Calculated properties

| Compound | Space group | Functional | Result |
|---|---|---|---|
| Rh2PdPt3 | P4/mmm | r2SCAN | magnitude of the spin contribution to the rhodium magnetic moment in the presence of SOC 0.70 Bohr magnetons |
| BaMnO2I | Cmcm | r2SCAN+U+rVV10 | magnitude of the spin contribution to the manganese magnetic moment in the presence of SOC 3.23 Bohr magnetons |
| Mn2Ni5Pt | Pbam | r2SCAN | magnitude of the spin contribution to the manganese magnetic moment in the presence of SOC 3.62 Bohr magnetons; magnitude of the spin contribution to the nickel magnetic moment in the presence of SOC 0.78 Bohr magnetons; magnitude of the spin contribution to the platinum magnetic moment in the presence of SOC 0.26 Bohr magnetons; net spin magnetisation including spin-orbit coupling 11.06 μB per formula unit |
| Rb2NaPuOF5 | I4mm | r2SCAN+U | magnitude of the spin contribution to the plutonium magnetic moment in the presence of SOC 3.14 Bohr magnetons; net spin magnetisation including spin-orbit coupling 3.87 μB per formula unit |
| Ru3Sn2S2 | R-3m | r2SCAN | magnitude of the spin contribution to the ruthenium magnetic moment in the presence of SOC 0.43 Bohr magnetons |
| BaPuCl6 | R-3 | r2SCAN+rVV10 | magnitude of the spin contribution to the plutonium magnetic moment in the presence of SOC 3.67 Bohr magnetons; net spin magnetisation including spin-orbit coupling 3.84 μB per formula unit |
| Sr2FeSbO6 | Fm-3m | r2SCAN+U | magnitude of the spin contribution to the iron magnetic moment in the presence of SOC 4.00 Bohr magnetons |
| Ce3BiTe2 | P-3m1 | r2SCAN+rVV10 | magnitude of the spin contribution to the cerium magnetic moment in the presence of SOC 1.10 Bohr magnetons; net spin magnetisation including spin-orbit coupling 0.98 μB per formula unit |